DFT results

We ran vdW-DF-C09 on Rb2Al2PbSn (space group P4mm, #99) (+2.25% shear strain between [110] and [001]) (remark: doubtful) and found that its density of states N(E) averaged over approximately E_F ± 0.2 eV is 0.184 states/eV per atom.
We ran PBEsol on CaCdMg4Cu4 (space group P-1, #2) and found that its V/N is 18.7 Å³ per atom.
We ran r2SCAN+D3(BJ) on ZrTeFI (space group R3m) (on the lattice of ZrTeHI) and found that its bulk modulus is 60 GPa.
When LuYAsSb (space group R3m, #160) is calculated with HSE06, the lowest optical phonon frequency at Γ (imaginary shown as negative) is 102.3 cm⁻¹.
When MnSiN2 (space group P63/mmc) is calculated with HSE06 (remark: not the ground state), the E_f is -0.03 eV per atom.
When HgVS2 (space group Pmc21) (spins ferromagnetic) is calculated with HISS, the computed band gap is 0.00 eV.
We ran GW (G0W0@r2SCAN) on C6H4N2Se (space group P21/c) (at 3 GPa) and found that its computed direct band gap is 5.139 eV.
We ran PET-OMat-S (machine-learned potential) on Pb2BiInS5 (space group Cmc21) (remark: doubtful: it relaxed to a cell whose proportions differ from the given one's by over 8%) and found that its Voigt–Reuss–Hill shear modulus is 10.18 GPa, its Young's modulus (Voigt–Reuss–Hill average) is 26.46 GPa, its Poisson's ratio (Voigt–Reuss–Hill average) is 0.300, its aggregate compressional wave velocity V_P is 2.384 km s⁻¹, its S-wave velocity of the polycrystalline material is 1.274 km s⁻¹ and its elastic Debye temperature θ_D is 142.2 K.
We ran MN12-SX on InAl3P2SbAs (space group Cm, #8) (-1% biaxial strain in the (100) plane) and found that its computed band gap is 1.46 eV.
We ran r²SCAN on PdNiCuSn (space group Pmmm, #47) and found that its density of states N(E) averaged over approximately E_F ± 0.2 eV is 0.411 states/eV per atom and its average band velocity magnitude at E_F is 6.243 10⁵ m/s.
We ran PET-MAD-S 1.6+D3(BJ) (machine-learned potential) on Cs3TaO4 (space group Imm2) and found that its V/N is 25.3 Å³ per atom.
When pyrochlore lanthanum zirconium oxide (+2% biaxial strain in the (001) plane) is calculated with HSE06, the average electron effective mass is 0.80 m_e.